antifluorite Be2C, ε_[110] = +1.5%, uniaxial
functional: GLLB-SC
theoretical band-gap energy: 1.86 eV